DFT results

Calculations on the reactant complex of the gas-phase ligand exchange Sb(N(CH3)2)3 + AlCl3 → Sb(N(CH3)2)2Cl + Al(N(CH3)2)Cl2 (singlet) with ωB97X-D3(BJ) yield a Sb–N distance (bond broken in the reaction) of 2.18 Å, a Sb-N MBO (bond broken on reaction) of 0.60, an Al–Cl distance (bond broken in the reaction) of 2.14 Å, an Al-Cl MBO (bond broken on reaction) of 1.04, a r_Sb–Cl (bond formed during the reaction) of 3.31 Å and a Sb-Cl Mayer bond order (bond formed by the reaction) of 0.10.